AM05 predicts that CsK2HSe2O8 (space group Cm) (remark: doubtful: it includes the strain energy of another functional's geometry) has an E_mix (ref. Cs₃HSe₂O₈ and K₃HSe₂O₈, both C2/m) of 8.318 meV atom⁻¹.